Simulation summary

According to rev-vdW-DF2, CHCHCCCH on the Si-terminated IrSi(011) surface (axes b < a < c) has a net Bader charge of the adsorbate of -1.62 e, a ΔΦ upon adsorption (1 adsorbate per 1.57 nm²) of -0.21 eV and a largest harmonic frequency of the adsorbed species of 3079 cm-1.
At the harmonic transition-state theory on rev-vdW-DF2 level, the reaction SiClI2* → SiI2* + Cl* on Si-terminated tetragonal MoSi2(112) (remark: this method missed its lab check on barriers; the saddle is mainly another motion than the bond's breaking) shows a log10 of the forward rate constant in s⁻¹ at 200 °C of 10.1, a log10 of the forward rate constant in s⁻¹ at 300 °C of 10.5 and a log10 of the forward rate constant in s⁻¹ at 400 °C of 10.7.
At the rev-vdW-DF2//r2SCAN+rVV10 level, the reaction Hf(NMe2)4 → HfC8H24N4(H)* (in which the surface's O-H bond parts, with what it took from the surface in brackets; Hf(NMe2)4 = tetrakis(dimethylamido)hafnium) at a full inhibitor layer of trimethoxy(phenyl)silane (bound by SiPh(OMe)3 + H* → SiC8H11O2* + CH4O; 2.5 per nm²) on a-HfO2 with a surface OH coverage of 6.7 per nm² (1.19 nm² cell) (remark: not checked against measurements; a product has no bond to the surface, and might desorb; a surface atom is drawn up, over an unknown barrier; one patch of a glass that a learned potential made) shows an adsorbed-product state energy with respect to the isolated reactants of 0.82 eV.
At the binary-encounter-Bethe (BEB) theory on Hartree-Fock orbitals with an ωB97M-V threshold level, gaseous NbCl5(NH3) (name: amminepentachloroniobium) (remark: not checked against measurements; Hartree-Fock's electronic state may differ from DFT's) shows an electron-impact ionisation rate coefficient for Maxwellian electrons at kT = 2 eV of 3e-16 m³/s, an electron-impact ionisation rate coefficient for Maxwellian electrons at kT = 3 eV of 3.2e-15 m³/s, an electron-impact ionisation rate coefficient for Maxwellian electrons at kT = 5 eV of 2.5e-14 m³/s and an electron-impact ionisation rate coefficient for Maxwellian electrons at kT = 10 eV of 1.4e-13 m³/s.
According to r2SCAN ΔSCF on HSE06 geometries, a Zn atom (bonded to 4 O at 1.96 to 2.00 Å and 1 Ag at 2.59 Å; bonded to the added Ag; 2.7 Å into the amorphous In3GaZn2O8 from the interface) at interstitial Ag (charge +1; 0.5 Å into the amorphous In3GaZn2O8 from the interface) in a stack of a-HfO2-coated a-In3GaZn2O8 (remark: atoms' shifts narrowly missed their lab check; one small model of the interface; includes a wider rearrangement of the stack; atoms move off their sites) has a core-level shift (CLS) of Zn 2p from its mean binding energy inside the pristine (defect-free) amorphous In3GaZn2O8 of 0.40 eV.
According to B2GP-PLYP-D3(BJ)//ωB97X-D3(BJ), the gas-phase ion-pair formation e⁻ + AlH3(OMe2) → AlH2(OMe2)⁺ + H⁻ + e⁻ (remark: not checked against measurements) has a thermochemical threshold at 0 K of 8.29 eV.
According to scalar-relativistic r2SCAN, a pair of neutral F and Tc atoms in vacuum (lowest electronic state found, the interaction energy over the bare nuclei's repulsion) (remark: not checked against measurements) has a screening function at an interatomic distance of 0.2 Å of 0.264, a screening function at an interatomic distance of 0.25 Å of 0.206, a screening function at an interatomic distance of 0.3 Å of 0.161, a screening function at an interatomic distance of 0.35 Å of 0.128, a screening function at an interatomic distance of 0.4 Å of 0.103 and a screening function at an interatomic distance of 0.45 Å of 0.0848.
According to DD-PBE0, fluorine interstitial defect in a-In-Ga-O, In/Ga = 1/1 (Fermi level at the conduction band minimum, against ½F2) (remark: a learned potential made the glass; not checked against measurements) has a σ(E_f) over sites, q = -1 of 0.16 eV.